{"formula": "SrLaNi4Si2", "sg": "P-6m2", "xc": "DFT (r2SCAN)", "imaginary part of the dielectric constant due to interband transitions at 0.5 eV": 27, "imaginary part of the dielectric constant due to interband transitions at 0.75 eV": 27, "imaginary part of the dielectric constant due to interband transitions at 1 eV": 16, "imaginary part of the dielectric constant due to interband transitions at 1.25 eV": 16, "imaginary part of the dielectric constant due to interband transitions at 1.5 eV": 13, "imaginary part of the dielectric constant due to interband transitions at 2 eV": 12}
{"formula": "Zr6ZnGa", "sg": "Pm-3, cubic", "xc": "DFT (r2SCAN)", "imaginary part of the dielectric constant due to interband transitions at 0.5 eV": 118, "imaginary part of the dielectric constant due to interband transitions at 0.75 eV": 93, "imaginary part of the dielectric constant due to interband transitions at 1 eV": 55, "imaginary part of the dielectric constant due to interband transitions at 1.25 eV": 52, "imaginary part of the dielectric constant due to interband transitions at 1.5 eV": 34, "imaginary part of the dielectric constant due to interband transitions at 2 eV": 25}
{"formula": "TiNiRuPt", "sg": "Pmmm, orthorhombic", "xc": "DFT (r2SCAN)", "imaginary part of the dielectric constant due to interband transitions at 3 eV": 29, "imaginary part of the dielectric constant due to interband transitions at 5 eV": 6.8}
{"formula": "Ca2Rh4PtB4", "sg": "Fmmm, orthorhombic", "xc": "DFT (r2SCAN)", "imaginary part of the dielectric constant due to interband transitions at 3 eV": 9.8, "imaginary part of the dielectric constant due to interband transitions at 5 eV": 7.1}